DFT results

La3O (space group P6322) by SevenNet-l3i5 (machine-learned potential) => volume 27.7 Å³/atom
Nb9AsO25 (space group P4/n, #85), -1.5% uniaxial strain along [110] by PET-MAD-S 1.6 (machine-learned potential) => volume 13.4 Å³/atom
TiMo2TaS8 (space group P-6m2) by r²SCAN => density of states within about 0.4 eV of the Fermi level 0.294 states/eV per atom
LaAlO3 (lanthanum aluminate) (space group P2_1/m, #11) by WC (remark: doubtful: it includes the strain energy of another functional's geometry) => energy of formation -3.29 eV/atom; vs measured: La2Al2O6 (R-3c): formation enthalpy = -3588 kJ/mol, or -3.7185 eV/atom (298 K)